Simulation summary

When Cd1 Cu6 Fe2 S12 Sn3 [I-4, No. 82] is calculated with r2SCAN, the ΔH_f is -0.49 eV atom⁻¹.
We ran r²SCAN+U on Mg30CdCoO32 [P4/mmm] and found that its ΔH_f is -2.92 eV atom⁻¹.
We ran r2SCAN on the yttrium nickel aluminum silicide Y₂Ni₄AlSi₃ [P-4m2, No. 115] and found that its ΔH_f is -0.83 eV atom⁻¹.
When defect chalcopyrite ZnGa₂S₄ is calculated with r²SCAN+rVV10, the ΔH_f is -0.89 eV atom⁻¹.
When the sodium copper selenide NaCuSe₂ [P2₁/c, No. 14] is calculated with r²SCANh, the ΔH_f is -0.60 eV atom⁻¹.
When intermetallic TiNi₆Ga [P4/mmm, No. 123] is calculated with r2SCAN, the ΔH_f is -0.38 eV atom⁻¹.
We ran r²SCAN+rVV10 on GaSi2As [I-42d] and found that its ΔH_f is 0.00 eV atom⁻¹.
We ran r2SCAN on B20 MnGe and found that its ΔH_f is -0.07 eV atom⁻¹.